HSE06+D3(BJ) gives ZnIn2GeO6 (P-3m1) (on the lattice of ZnGa2GeO6) a calculated band gap E_g of 1.31 eV.